Within r²SCAN ΔSCF on r²SCAN+rVV10 geometries, a C atom (in C4F4; bonded to F and 2 C; C-F 1.35 Å, C-C 1.35 to 1.45 Å) of reacted hexafluorobutadiene (split into 2 × F (on Al) and C4F4 (on Al)) on clean Al(111) (coverage 0.91 per nm²) (remark: not checked against measurements; other products may be lower) is found to have a core-level C 1s binding-energy shift (relative to C bonded to 2 C and F in gaseous C4F6, after adding the adsorbate-free surface's work function) of -3.88 eV, an initial-state part of the C 1s shift (relative to C bonded to 2 C and F in gaseous C4F6, after adding the adsorbate-free surface's work function) of -1.02 eV and a final-state (screening) part of the C 1s shift (relative to C bonded to 2 C and F in gaseous C4F6, after adding the adsorbate-free surface's work function) of -2.86 eV.

Within DFT-PBEsol, the band of the symmetric Ti-O stretch of OH bonded to three Ti (mixed with the Ti-O stretch of O bonded to three Ti; the higher in wavenumber of 2 such; 3 modes per cell) on TiN(111), with a full layer of O in the places of the next N, and H on one O in three (0.9 nm² cell) (remark: such values missed their lab check in r2SCAN+rVV10; an idealized termination) is found to have a harmonic wavenumber (intensity-weighted mean) of 484 cm-1.

Within RPBE, an individual Sn adatom at the Zn(0001) B-step with triangular microfacets (remark: the same calculation in r2SCAN+rVV10 missed its lab check on metal adatoms) is found to have an adsorption energy at the step's foot, from the free atom (negative if bound) of -2.680 eV.

Within DFT-PBEsol, platinum atoms randomly occupying copper lattice sites in copper dialuminide (CuAl2) (I4/mcm, tetragonal) (11.9 per 100 lattice sites, or 36% of the Cu sites) is found to have a density of 6.05 g/cm³ and a volume change from the perfect crystal with as many sites (uncertain by 0.5 points or more) of 3.9 %.

Within r²SCAN+rVV10, a (110) slab in vacuum with 8 cation layers cleaved from bulk α-PbO2-type GeO2 (space group Pbcn) (indexed on a 4.3 × 5.3 × 4.8 Å cell, bare) (remark: the same calculation in HSE06 missed its lab check; the k-mesh can miss a band edge) is found to have an ionisation energy (from the bulk band edge, mean of both faces) of 8.31 eV.

Ta in place of one Si atom 2.8 Å below the Si/Ti-terminated C54-TiSi2(131) surface (axes a < b < c) was studied in rev-vdW-DF2, where its height of Ta above the clean surface's top atoms equals -2.95 Å, its displacement of Ta from the lattice site equals 0.22 Å, its distance from Ta to the nearest Si equals 2.62 Å, its distance from Ta to the nearest Ti equals 2.65 Å, its Bader charge of Ta equals 0.33 e and its largest displacement of a host atom equals 0.23 Å.

Within DFT-r2SCAN, a Ga atom (bonded to 4 O at 1.81 to 1.90 Å) in amorphous In-Ga-Zn-O (In:Ga:Zn = 2:1:3) (defect-free, quenched sample 5) (remark: such values missed their lab check; a learned potential made the glass) is found to have a quadrupole coupling C_Q of ⁷¹Ga of 19.1 MHz and a field-gradient asymmetry η of 0.64.

The band of the O-H stretch of OH bonded to two Hf (2 modes per cell) at the reacting site after the step O-H* + O-HfCl3* → (O)2HfCl2* + HCl (earlier: HfCl4 binds at O-H and loses Cl as HCl) on OH-terminated amorphous HfO2 (6.7 OH nm⁻²) (1.2 nm² cell) was studied in rev-vdW-DF2 (remark: one small patch, and a learned potential made the glass; the product may have lower forms), where its mean length of the stretching bonds equals 0.974 Å.

A Ga atom (bonded to 4 O; 3.66 Å from the defect) at an O vacancy holding one H (charge +1; as H on metal; the missing O was bonded to 1 In and 2 Zn; nearest metals Zn at 1.9 Å, Zn at 2.0 Å, In at 2.1 Å, In at 3.3 Å and Ga at 3.4 Å) in amorphous In-Ga-Zn-O (In:Ga:Zn = 3:1:2) was studied in DFT-r2SCAN (remark: not checked against measurements; a learned potential made the glass; without the cell's charged background, about 0.2 eV higher per unit of positive charge; with the core hole its sign may differ), where its initial-state Ga 1s binding-energy shift (relative to its element's mean in the defect-free film) equals 0.48 eV and its initial-state Ga 1s binding-energy shift (relative to the same atom without the defect) equals 0.07 eV.

HfO2 in the orthorhombic Pbcn structure with 9.38% Ga and 9.38% V substitution on the cation sublattice (stress-free, one quasi-random Hf26Ga3V3O64 cell) was studied in DFT-r2SCAN (remark: not checked against measurements), where its shortest edge of the pseudocubic cell equals 4.842 Å, its middle edge of the pseudocubic cell equals 5.137 Å and its longest edge of the pseudocubic cell equals 5.695 Å.

Within HSE06 ΔSCF on r²SCAN geometries, an O atom (neighbours Zn at 2.02 Å (which has 5 O), In at 2.14 Å (6 O), In at 2.24 Å (5 O), In at 2.29 Å (5 O)) in amorphous indium zinc oxide with an atomic In:Zn ratio of 5:1 (defect-free, quenched sample 4) (remark: not checked against measurements; a learned potential made the glass) is found to have a core-level O 1s binding-energy shift (relative to its element's mean in the defect-free film) of 0.38 eV.

the transition state of the gas-phase protolysis Sc(acac)3 + HCl → Sc(acac)2Cl + Hacac (singlet path; Hacac: acetylacetone (enol), acac: acetylacetonate) was studied in ωB97X-D3(BJ), where its Sc-O distance (breaking bond) equals 2.17 Å, its Sc-O Mayer bond order (breaking bond) equals 0.73, its H-Cl distance (breaking bond) equals 1.58 Å, its H-Cl Mayer bond order (breaking bond) equals 0.50, its Sc-Cl distance (forming bond) equals 3.08 Å and its Sc-Cl Mayer bond order (forming bond) equals 0.30.

Vacancy-assisted Cu migration in titanium monosilicide (TiSi) (Pnma, orthorhombic) (on Si's site, paired with a vacancy of Si, axes b < c < a) was studied in optB86b-vdW on r²SCAN geometries (remark: not checked against measurements), where its solute-vacancy binding energy (positive if they attract) equals -0.03 eV.

Within harmonic transition-state theory on optB88-vdW//rev-vdW-DF2, the elementary step Rh(CH2CHCH2)3* + O* ⟶ Rh(CH2CHCH2)2(CH2CHCH)* + OH* on O-precovered Rh(211) at 7.9 O per nm² (1.78 nm² cell) (remark: the same calculation in rev-vdW-DF2 missed its lab check on clean surfaces' barriers; the layer rearranges into a higher form than its reference, and a lower one may exist; the barrier may be far too high, as the path may not begin at the reactant's lowest pose; may be too fast, as any rise to the separated fragments isn't counted) is found to have a log10 of the forward rate constant in s⁻¹ (200 °C, per site at unit coverages) of -2.4, a log10 of the forward rate constant in s⁻¹ (300 °C, per site at unit coverages) of 0.3 and a log10 of the forward rate constant in s⁻¹ (400 °C, per site at unit coverages) of 2.2.

The C–H complex (C_O–H_i) in bixbyite diindium trioxide (Ia-3, cubic) (net spin 0 μB at charge +3 and 1 μB at charge +2, in a metastable form at charge +3) was studied in DD-r²SCAN (remark: it has rearranged away from the named sites; one charge is never the lowest (negative U); such values missed their lab check), where its vertical emission energy if radiative (electron capture at charge +3) equals 0.44 eV and its vertical photoionization energy (electron release from charge +2) equals 3.05 eV.

A surface Al atom (bonded to 3 N and F; 1.8 Å below the adsorbate-free surface's top heavy atom) beside intact adsorbed HNMe2 on AlN(0001), with three F for every four top Al atoms (coverage 1.00 per nm²) was studied in r²SCAN ΔSCF on r²SCAN+rVV10 geometries (remark: its lab check passed, but had no case like this; the slab has an unscreened polarization field; the slab's own field lowers the top's lines by roughly 0.55 eV against the substrate's; a bond of the surface opens), where its core-level Al 2p3/2 binding-energy shift (relative to the substrate's own line) equals 0.82 eV and its initial-state part of the Al 2p3/2 shift (relative to the substrate's own line) equals 0.52 eV.